We ran r2SCAN+rVV10 on a T-phase (P42/nmc) HfO<sub>2</sub> (100) film with 8 layers of metal ions and vacuum on both sides (indexed using lattice parameters 3.6, 3.6 and 5.2 Å, applied biaxial strain of +1.5%, nothing adsorbed) (remark: not checked against measurements; the film left that phase as it relaxed, and what it became depends on the search) and found that its (E<sub>slab</sub> − N·E<sub>bulk</sub>)/(2A), with E<sub>bulk</sub> at the same strain as the slab is 1.639 J m-2, its energy relative to the unstrained bulk monoclinic (P21/c) phase is 626.0 meV per cation and its unsigned vacuum potential jump ΔV<sub>vac</sub> between opposite faces is 0.00 eV.
We ran LDA on r2SCAN+rVV10 geometries on an unsupported (100) nanosheet comprising 2 cationic layers of orthorhombic Pca21-Hf<sub>0.5</sub>Zr<sub>0.5</sub>O<sub>2</sub> (polar axis: c, ordering: alternate Hf and Zr planes, adsorbates: none, face labels: by as-cut polarization) (remark: not checked against measurements; the film left that phase as it relaxed, and what it became depends on the search) and found that its surface excess energy per unit area relative to the parent crystal, averaged over both sides is 1.615 J m-2, its relative energy ΔE referenced to monoclinic P21/c bulk is 1329.0 meV per cation and its ΔE<sub>vac</sub> (P+ surface minus P− surface) is 0.00 eV.
When an unsupported (001) nanosheet comprising 8 cationic layers of orthorhombic Pca21-ZrO<sub>2</sub> (polar axis along c, clean surfaces, labeled by the as-cut polarization) is calculated with one-shot HSE06 on r2SCAN+rVV10 orbitals and geometries (remark: not checked against measurements; the film left that phase as it relaxed, and what it became depends on the search), the surface excess energy per unit area relative to the parent crystal, averaged over both sides is 1.334 J m-2 and the relative energy ΔE referenced to monoclinic P21/c bulk is 340.2 meV per cation.